First-principles data

Pd2GaSb (space group Pmn21); r²SCAN; volume 19 Å^3/atom